First-principles data

Antimony incorporated on the arsenic sublattice (Sb(As)) in zinc-blende GaAs [F-43m] (zero net charge) was studied in GGA-PBEsol, where its onsite force constant Φ_ii of the antimony atom along any direction equals 10.9 eV/Å².
Antimony incorporated on the boron sublattice (Sb(B)) in zinc-blende BP [F-43m] (defect charge +1, spin magnetic moment 1 μ_B) was studied in HSE (remark: from a small supercell, whose images affect the defect strongly), where its smallest eigenvalue of the on-site force-constant matrix of Sb equals 22.5 eV/Å², its Sb self-force constant in the principal direction of intermediate stiffness equals 22.8 eV/Å² and its maximum principal value of the onsite force-constant tensor Φ_ii of the antimony atom equals 22.8 eV/Å².
Sb on Si's site in 4H-SiC [P63mc] (4H polytype, hexagonal (h) Si site, charge +1) was studied in r²SCAN, where its smallest eigenvalue of the on-site force-constant matrix of Sb equals 29.2 eV/Å², its Sb self-force constant in the principal direction of intermediate stiffness equals 30.1 eV/Å² and its maximum principal value of the onsite force-constant tensor Φ_ii of the antimony atom equals 30.1 eV/Å².